DFT (r2SCAN) run on CeLiOSe (P4/nmm, No. 129) finished: total magnetic moment per atom = 0.0 Bohr magnetons per atom
DFT (r2SCAN) run on Ga₃Rh₄Mn (R3̄m, No. 166) finished: average interband ε₂ between 800 and 2500 nm = 24